DFT (LDA) predicts that spinel Ni3S4 has an electronic DOS in a window of about ±0.4 eV centered on the Fermi energy of 0.558 states/eV per atom.